## gas-phase dissociative electron attachment e⁻ + Ru(acac)2 → Ru(acac) + acac⁻, acac: acetylacetonato
PBE0-D3(BJ)//ωB97X-D3(BJ) results
remark: not checked against measurements; a ground state's spin is unsure
thermochemical threshold energy at 0 K: 1.85 eV

## gas-phase ion-pair formation e⁻ + GaH3(SMe2) → GaH2(SMe2)⁺ + H⁻ + e⁻
ωB97M-V//ωB97X-D3(BJ) results
remark: not checked against measurements
thermochemical threshold energy at 0 K: 8.24 eV

## the gas-phase dissociation COBr → CBr + O
r²SCAN-D4//ωB97X-D3(BJ) results
remark: not checked against measurements
bond dissociation energy at 0 K: 7.67 eV

## self-standing CeO₂(110) film of 8 cationic layers derived from the bulk Fm-3m fluorite structure, NH-for-O exchange at a coverage of 2 per 42 Å² on each surface
one-shot HSE06 on r²SCAN+rVV10 orbitals and geometries results
remark: this method missed its lab check; sensitive to the arrangement of H; the k-mesh can miss a band edge
ionisation energy (from the bulk band edge, mean of both faces): 6.05 eV

## reaction [Sn(OH)₄(H₂O)₂](aq) ⇌ [Sn(OH)₅(H₂O)]⁻(aq) + H⁺(aq)
PBE0-D3(BJ)/SMD//B3LYP-D4 with no outer waters and a literature proton hydration energy results
remark: the same calculation in ωB97M-V/SMD missed its lab check; the method's mean absolute error on like measurements is 4.1 log units
pKa at 25 °C: 7.4

## t-phase HfO₂ (P42/nmc) with 6.25% Mg (cation-site basis) and 3.12% compensating O vacancies (O-site basis), polar-phase (001) in-plane lattice, ε∥ = +2%, this phase in its lowest-energy epitaxial orientation, single quasirandom Hf₃₀Mg₂O₆₂ supercell
LDA results
remark: not checked against measurements; the tetragonal cell is distorted, and is tetragonal only on average
calculated band gap (counting any defect levels): 4.15 eV

## bare (0001) face of ruthenium, reaction Ru(EtCp)2 → C14H17Ru* + H* (by C-H scission; Ru(EtCp)2 = bis(ethylcyclopentadienyl)ruthenium) at a full inhibitor layer of thiophene (bound by thiophene → C4H4S*; 2.5 per nm²), 1.57 nm² surface unit cell, gas-phase pressure of 10 Pa
transition-state theory on optB88-vdW//r²SCAN+rVV10 results
remark: not checked against measurements; with estimated vibrations
Arrhenius activation energy of the reaction from the adsorbed state (250 °C): 0.89 eV
log10 of the rate constant of the reaction from the adsorbed state in s⁻¹ (250 °C): 4.3
log10 of the reverse rate constant in s⁻¹ (250 °C): 12.6
log10 of the reaction probability per collision (250 °C): -4.2

## a 2-atom Co cluster on monolayer h-BN, unreacted with the surface
PBEsol results
remark: the same calculation in r2SCAN+rVV10 missed its lab check
energy of the heaped or upright form less the flat-lying form: -0.29 eV